Q: What does rev-vdW-DF2 give for the band of the antisymmetric C-H stretch of CH3 bonded to Si (4 modes per cell) at the reacting site after the step O-H* + SiMe3(OEt) → O-SiMe2(OEt)* + CH4 on amorphous SiO2 with 4.1 OH/nm² (slab model with a cell area of 1.5 nm²) (remark: not checked against measurements; one small patch, and a learned potential made the glass; the product may have lower forms)?
A: The per-cell infrared absorption intensity for light polarized normal to the surface is 4.6 km/mol.